Computed values

The Sn_Si defect in full-Heusler Co₂FeSi (1/8 substitution) was studied in DFT-PBEsol, where its density of states within about 0.4 eV of the Fermi level equals 1.069 states/eV per atom, its spin polarisation near the Fermi level equals -64.55 %, its net spin moment of the cell equals 42.18 μB and its largest spin moment on one atom equals 2.754 μB.

The Co_Ru⁰ defect (next to 1 Co, 5 Ru and 8 Ti) in Ti₃TaRu₃Co (space group P4mm) (calculated in a cell of 32 atoms) was studied in DFT-PBEsol, where its mean outward shift of the defect site's first shell of neighbours equals -0.009 Å and its largest shift of a host atom equals 0.019 Å.

Within DFT-HSE06, the (001) surface of Ba2PbF6 (space group Immm) (12.8 Å film) is found to have a calculated smallest direct gap of 6.362 eV.

Within SOGGA, a sheet of HfSnPtSe6 (space group R3) (1 layer) is found to have an ionization potential of 5.7 eV.

L12 VRh₃ was studied in DFT-PBEsol, where its calculated band gap equals 0.0 eV.

Zr₃MoV₂Si₃ (space group Amm2) was studied in DFT-PBEsol, where its net moment equals 0.3 μB per atom.

Within DFT-PBEsol, a (10-10)-oriented Ta₂Ni₃Al surface (space group P6₃/mmc) (4.2 Å thick film) is found to have a work function of 4.2 eV.

LiCa₄Sc₃ (space group Cmmm) was studied in DFT-PBEsol, where its longitudinal speed of sound in a polycrystal equals 4.351 km/s, its transverse speed of sound in a polycrystal equals 2.178 km/s and its elastic Debye temperature equals 233.3 K.

ZnAl₃ (space group P4/mmm) was studied in DFT-HSE06, where its density of states within about 0.2 eV of the Fermi level equals 0.327 states/eV per atom.

As measured, BaTiO3 (P4mm) has an electron affinity of 3.82 eV. a (1 0 0)-oriented BaTiO₃ surface (space group C2/m) (12.9 Å thick film) was studied in DFT-PBEsol, where its electron affinity equals 1.7 eV.

Ni2Pd2Cu (space group Cmcm) was studied in DFT-PBEsol, where its density of states within about 0.4 eV of the Fermi level equals 1.315 states/eV per atom, its spin polarisation near the Fermi level equals -49.86 %, its shear modulus (Hill average) equals 67.33 GPa, its Young's modulus (Hill average) equals 181.6 GPa, its highest zone-centre vibration of the computed cell equals 254.6 cm⁻¹ and its largest spin moment on one atom equals 0.768 μB.

Within DFT-PBEsol, the In_Zn defect in Sc₂TiZnN (space group P2/m) (1/6 substitution) is found to have a density of states within about 0.4 eV of the Fermi level of 0.573 states/eV per atom.

Within DFT-PBEsol, Ca₂Pd₃Ag (space group P6₃/mmc) is found to have a density of states within about 0.4 eV of the Fermi level of 0.416 states/eV per atom.

Sc₂Zr₆SO (space group Fm-3m) was studied in DFT-PBEsol, where its energy of formation equals -0.9 eV per atom.

Sr₄Cu₄Bi₃Sb (space group Imm2) was studied in DFT-r2SCAN, where its bulk modulus equals 48 GPa.

Within DFT-PBEsol, Ge₂Bi₂Se₅ (space group Cm) is found to have a volume of 26 Å³ per atom.

Within DFT-PBEsol, the Sr_Lu defect in M'-type LuTaO₄ (1/4 substitution) is found to have a substitution energy of 4.2 eV.

Ga substituting for Cu in CuO (space group P42/mmc) (1 in 16) was studied in DFT-PBEsol, where its substitution energy equals -1.5 eV.

The F_O defect in Bi₃Se₃O (space group P6₃/m) (1/4 substitution) was studied in DFT-HSE06 (remark: doubtful), where its density of states within about 0.4 eV of the Fermi level equals 0.324 states/eV per atom.

a (11-20)-oriented Co₂NiCu₃ surface (space group P3m1) (3.7 Å thick film) was studied in DFT-HSE06, where its work function equals 4.1 eV.

RbMg₄As₃ (space group P4/mmm) was studied in DFT-HSE06, where its lattice constant a equals 4.450 Å, its lattice constant c equals 10.60 Å, its density equals 3.224 g/cm³, its mean distance to the nearest neighbour equals 2.787 Å and its mean distance from Rb to its 20 nearest neighbours equals 4.137 Å.

K₃Ba₆Bi₂SbO₃ (space group C2/m) was studied in DFT-HSE06, where its mean distance from Bi to its 12 nearest neighbours equals 3.809 Å and its mean distance from Sb to its 12 nearest neighbours equals 3.799 Å.

A neutral Ta vacancy in Ta6GaSb (space group Pm-3) (32-atom cell) was studied in HSEsol, where its density of states within about 0.4 eV of the Fermi level equals 0.678 states/eV per atom.

Within DFT-HSE06, the Bi_V defect (9-fold site) in SrV₃O₇ (space group Pmmn) (1/12 substitution) (remark: doubtful: it includes the strain energy of another functional's geometry) is found to have a substitution energy of 6.9 eV.

Within PBEsol+DMFT, the As_S defect (site 1 of 2) in Cs₂Ni₃S₄ (space group P6₃/mmc) (1/16 substitution) is found to have a largest lasting moment of a d shell in the paramagnet of 0.256 μB and a largest instantaneous moment of a d shell of 0.998 μB.

Ti2V3C4 (space group C2/m) was studied in DFT-PBEsol (remark: without LO-TO splitting), where its top optical phonon equals 749 cm⁻¹.

a (1 0 0)-oriented BaAgBiS₃ surface (space group P2₁/m) (8.2 Å thick film) was studied in HSE12, where its calculated smallest direct gap equals 1.140 eV.

Within DFT (LDA), the Vac_Ge⁰ defect (site 3 of 6) in Ge₃Si (space group P-1) (calculated in a cell of 32 atoms) is found to have a calculated gap between filled and empty levels of 0.000 eV.

The Zr_Ti defect (site 1 of 2) in NbTi₂SnS₈ (space group C2) (1/8 substitution) was studied in r2SCAN+D3(BJ), where its substitution energy equals -0.7 eV.

Within BEEF-vdW, a (1 1 0)-oriented La₅AgIn₄ surface (space group P4/mmm) (7.8 Å thick film) is found to have a density of states within about 0.2 eV of the Fermi level of 1.446 states/eV per atom.

Within DFT-HSE06, the (100) surface of MgAg2SiS4 (space group I-42m) (13.7 Å film) is found to have a calculated band gap of 2.2 eV.

The As_O defect (site 2 of 2) in NaHgPO₄ (space group Cmcm) (1/16 substitution) was studied in DFT (LDA) (remark: doubtful: it includes the strain energy of another functional's geometry), where its substitution energy equals 5.4 eV.